Task: estimate the r2SCAN ΔSCF on HSE06 geometries result for an O atom (bonded to 3 Al at 1.78 to 1.92 Å; 2.7 Å from the defect's centre; 0.5 Å into the amorphous Al2O3 from the interface) at interstitial O (charge -2; 0.4 Å into the amorphous SiO2 from the interface) in a stack of a-Al2O3/a-SiO2 stack (remark: atoms' shifts narrowly missed their lab check; one small model of the interface; includes a wider rearrangement of the stack; atoms move off their sites; a lower structure may be missing).
Answer: O 1s BE shift vs. the same atom without the defect -1.94 eV

Task: estimate the RPBE//rev-vdW-DF2 result for MoH2Cp2 adsorbed on Mo(110) precovered with 1.7 (Cp) per nm² (periodic surface cell of 1.75 square nanometres) (remark: the same calculation in rev-vdW-DF2 missed its lab check on clean surfaces; an adsorbate's ring lies on the surface, and has nearly left its metal; an adsorbed state may be short-lived; it may split as it lands).
Answer: shift in adsorption energy vs. the clean surface (positive if weaker) 1.03 eV

Q: What does GGA-PBEsol give for Hf0.5Zr0.5O2 + 12.5 at.% Sc (cation basis), orthorhombic Pbca, antipolar, with 3.12% of O sites empty to balance the dopant charge (epitaxial constraint: polar phase (111), biaxial strain +2%, orientation of lowest energy for this phase, 1 SQS, Hf14Zr14Sc4O62) (remark: not checked against measurements; the polar phase is strongly distorted)?
A: The relative energy with respect to the ferroelectric Pca2_1 film is -5.1 meV per formula unit.

Task: estimate the binary-encounter-Bethe (BEB) theory on Hartree-Fock orbitals with an ωB97M-V threshold result for gaseous Mg(OH)(hfac) (name: (hexafluoroacetylacetonato)(hydroxo)magnesium) (remark: not checked against measurements).
Answer: Maxwell-averaged electron ionisation rate coefficient ⟨σv⟩ at Te = 2 eV 1.5e-16 m³/s, Maxwell-averaged electron ionisation rate coefficient ⟨σv⟩ at Te = 3 eV 1.5e-15 m³/s, Maxwell-averaged electron ionisation rate coefficient ⟨σv⟩ at Te = 5 eV 1.2e-14 m³/s and Maxwell-averaged electron ionisation rate coefficient ⟨σv⟩ at Te = 10 eV 8.1e-14 m³/s

Task: estimate the RPBE//rev-vdW-DF2 result for CH3CN adsorbed on Si-terminated CoSi2(111) precovered with 16.1 Si per nm² (1.12 nm² cell) (remark: the same calculation in rev-vdW-DF2 missed its lab check on clean surfaces).
Answer: binding energy to the surface (negative if bound) -0.24 eV and shift in adsorption energy vs. the clean surface (positive if weaker) 0.16 eV

Task: estimate the r2SCAN molecular dynamics result for one impact of a neutral 15 eV Ar atom on bare TiN(100) (incident along the normal, aimed at a point 0.1 Å from the highest Ti atom, on a line that passes 0.10 Å from Ti 0.2 Å below the top and 0.10 Å from N 2.2 Å below the top, slab at 0 K, depths below the host's highest atom, negative above it) (remark: one trajectory, not a mean).
Answer: kinetic energy of the substrate at t = 194.4 fs 3.88 eV

Task: estimate the HSE06 on r2SCAN geometries result for an O atom (bonded to 1 In and 3 Ga; to 1 In and 2 Ga without the defect; 2.55 Å from the defect) at an O vacancy with one H 5.5 Å away (charge +1; as H on metal; the missing O was bonded to 1 In and 2 Ga; the metals nearest to the vacant site are Ga at 1.8 Å, Ga at 2.1 Å, In at 2.3 Å, Ga at 2.8 Å and Ga at 3.3 Å) in amorphous In-Ga-Zn-O (In:Ga:Zn = 2:3:1) (remark: such values missed their lab check; a learned potential made the glass).
Answer: ¹⁷O C_Q -2.33 MHz

Q: What does optB88-vdW//rev-vdW-DF2 give for the reaction Ta(cyclo[CCHCHCHCH])(Cp)* → Ta(Cp)* + cyclo[CCHCHCHCH]* on N-terminated ε-TaN(10-11) (remark: this method puts whole depositions too far uphill; an adsorbate's ring lies on the surface, and has nearly left its metal)?
A: The reaction energy with each species adsorbed separately is 0.18 eV.

Q: What does RPBE//r2SCAN+rVV10 give for the etch step (*Si)2SiCl2 → the surface without it + SiCl2(g) (SiCl2 leaving; once the site has reacted with 1 HCl) on Si(111) with one Cl on each top Si atom (in-plane supercell area: 1.15 nm2) (remark: r2SCAN+rVV10 missed its lab check on barriers; includes the strain of a crowded layer)?
A: The backward barrier from the adsorbed product state is 0.94 eV.

Q: What does r2SCAN on PBEsol geometries give for atomic site-swapping disorder in cubic cobalt monoaluminide (CoAl) (Pm-3m) (degree of long-range order 0.51 on a scale from 0 (random) to 1 (ordered), ferromagnetic initial guess) (remark: a cell changed shape, which a film might not allow; this functional tends to overestimate metals' moments)?
A: The average magnitude of the atomic magnetic moments is 0.55 μB and the max. abs. site magnetic moment is 2.10 μB.

Q: What does r²SCAN give for substitutional Ge on the Si site at the Si core of a Lomer dislocation in cubic carborundum (SiC) (F-43m) (Burgers vector 1/2⟨110⟩, line along ⟨110⟩, glide plane (001), core structure: 5/7 ring, one defect per 12.3 Å of line) (remark: the crystal between the cell's cores is strongly sheared)?
A: The d_min(Ge–X) in bulk, X = any neighboring atom, charge state 0 is 1.96 Å, the Lowdin charge of Ge, bulk defect in charge state 0 is 0.88 e and the bulk defect relaxation volume (q = 0) is 3.0 Å3.

Q: What does r2SCAN+rVV10 with PBEsol's Born charges and ε∞ give for a TiO2/ZrO2 superlattice (anatase structure, (001) orientation) (period of 2 and 1 cation planes, stress-free, C2/c, ideal anatase frame with a ≤ b, single domain, 0 K, clamped cell) (remark: this method missed its lab check)?
A: The Tr(ε_static)/3 is 36.2, the static εr normal to the layers is 21.9, the static k-value in the a direction is 43.3, the static permittivity εb is 43.3 and the c-axis static dielectric constant is 21.9.

Q: What does HSE give for a defect pair of a fluorine substitutional on oxygen and a calcium substitutional on yttrium in cubic yttrium sesquioxide (Ia-3) (charge +1, spin 1/2, on the Y site with 6 O at a mean 2.28 Å, about C1 symmetry, nucleus: O with 4 Y at 2.24 to 2.34 Å, 2.84 Å from the atom with the most spin)?
A: The ¹⁷O hyperfine coupling (Axx + Ayy + Azz)/3 is -8.47 MHz, the ¹⁷O dipolar hyperfine coupling T (A∥ = a_iso + 2T) is -12.1 MHz, the ∫(ρ↑ − ρ↓) dV over the atom's Voronoi cell is 0.070 electrons, the atomic s spin population ρs (PAW sphere) is 0.002 electrons and the PAW-sphere p spin population of the atom is 0.064 electrons.

Task: estimate the r²SCAN result for Na_Ti substitutional defect in amorphous Ru50Ti50 (average over sites) (remark: not checked against measurements; a learned potential made the glass; other atoms move most in some hops; some hops don't start from their lowest state; only 1 site gave a value; sites were chosen for an easy hop of the host's atom).
Answer: jump barrier into an adjacent titanium vacancy 0.05 eV

Task: estimate the LDA on PBEsol geometries result for Ti36Si54C10 in the amorphous state (structure obtained by quenching the liquid) (remark: some light atoms bonded to each other; a learned potential made the glass).
Answer: density of states at the Fermi energy N(EF) 0.51 states/(eV atom)

Q: What does RPBE//rev-vdW-DF2 give for the reaction Rh(EtCp)(CO)2(g) → Rh(s) + cyclo[C(CHCH3)CHCHCHCH](g) + 2 CO(g) + 1/2 H2(g) (remark: this method missed its lab check, putting depositions too far uphill)?
A: The electronic contribution to the reaction energy is 2.40 eV, the ΔG_rxn (200 °C, each gas at 1 bar) is 0.40 eV, the ΔG_rxn (300 °C, each gas at 1 bar) is 0.04 eV and the ΔG_rxn (400 °C, each gas at 1 bar) is -0.32 eV.